First-principles data

At the HSE06-D3(BJ)//r²SCAN+rVV10 level, the reaction OH* + OctSH → C8H17S* + H2O (OctSH = 1-octanethiol) on amorphous HfO₂ film surface with an areal OH density of 6.7/nm² (2.39 nm² cell) (remark: not checked against measurements; one patch of a glass that a learned potential made) shows a reaction energy to the adsorbed products, relative to the separated reactants of -1.46 eV, a ΔE, separated reactants → separated products of -0.60 eV, an overall reaction energy, separated reactants to separated products (annealed surface) of -0.79 eV and a desorption energy E_des of the gas-phase product of 0.87 eV. At the r²SCAN+rVV10 level, the reaction Hf(NMe2)4 → Hf(NMe2)3* + NMe2* (Hf(NMe2)4 = tetrakis(dimethylamido)hafnium) on Ru(0001), with a quarter layer of O in hcp hollows (2×2) (1.01 nm² cell) (remark: this method missed its lab check on barriers; an approximate top, which may be no true saddle; crowded by its periodic images; the saddle may be that of another motion) shows a surface reaction barrier starting from the adsorbed state of 0.29 eV.